DFT results

| Compound | Method | Remark | Result |
|---|---|---|---|
| strontium oxide (100)/lithium cobalt oxide (0001) interface, coincidence cell 2 | r2SCAN+rVV10 | - | work of separation 1.54 J/m^2; minimum distance across the interface d<sub>min</sub> 1.77 Å; interface dipole Δ 0.899 eV |
| face-centered cubic Pt(100)/hexagonal Ti(10-11) interface, coincidence cell 3 | r2SCAN+rVV10 | - | work of separation 6.84 J/m^2; minimum distance across the interface d<sub>min</sub> 2.46 Å; contact potential difference Φ(Pt) − Φ(Ti) 1.78 eV |
| TiO<sub>2</sub>(112) [I4<sub>1</sub>/amd]/trigonal BaSb<sub>2</sub>O<sub>6</sub>(10-12) interface, coincidence cell 2 | r2SCAN+rVV10 | - | work of separation 1.13 J/m^2; minimum distance across the interface d<sub>min</sub> 1.92 Å; interface dipole Δ 1.02 eV |
| Re(0001)/β-gallia-type Ga<sub>2</sub>O<sub>3</sub>(010) | r2SCAN+rVV10 | this method failed a lab check: a work of adhesion's change between two substrates | work of separation 2.40 J/m^2; work of adhesion (limited to the metal's work of cohesion) 2.40 J/m^2; contact angle (CA) 105 deg |
| cubic SrO(100)/trigonal SrMg<sub>2</sub>N<sub>2</sub>(10-11) interface | r2SCAN+rVV10 | - | work of separation 1.19 J/m^2; minimum distance across the interface d<sub>min</sub> 2.07 Å; interface dipole Δ -0.788 eV |
| body-centered cubic Li(110)/hexagonal AlN(11-20) interface, coincidence cell 2 | r2SCAN+rVV10 | this method failed a lab check: work of separation | work of separation 1.51 J/m^2 |
| P63mc ZnO(10-10) on Imma Zn2SnO4(101) [spinel (111)] | r2SCAN+rVV10 | - | work of separation 1.86 J/m^2; minimum distance across the interface d<sub>min</sub> 1.86 Å; interface dipole Δ 0.599 eV |
| TiO<sub>2</sub>(112) [I4<sub>1</sub>/amd]/tetragonal Bi<sub>2</sub>OS<sub>2</sub>(001) interface | r2SCAN+rVV10 | - | work of separation 0.515 J/m^2; minimum distance across the interface d<sub>min</sub> 2.40 Å; interface dipole Δ 1.06 eV |
| orthorhombic perovskite YScO<sub>3</sub>(110)/monoclinic YTaO<sub>4</sub>(001) interface | r2SCAN+rVV10 | - | work of separation 2.17 J/m^2; minimum distance across the interface d<sub>min</sub> 2.12 Å; interface dipole Δ -0.767 eV |
| face-centered cubic Al(111)/cubic Fe(110) interface | r2SCAN+rVV10 | - | work of separation 3.71 J/m^2; minimum distance across the interface d<sub>min</sub> 2.39 Å; contact potential difference Φ(Al) − Φ(Fe) -0.870 eV |
| cubic LaS(100)/cubic ZnSe(110) interface | r2SCAN+rVV10 | this method failed a lab check: work of separation | work of separation 0.886 J/m^2 |
| P42/mnm GeO2(100) on P-4m2 HgCdTe2(100) [zincblende (110)] | r2SCAN+rVV10 | - | work of separation 0.329 J/m^2; minimum distance across the interface d<sub>min</sub> 2.50 Å; interface dipole Δ 0.685 eV |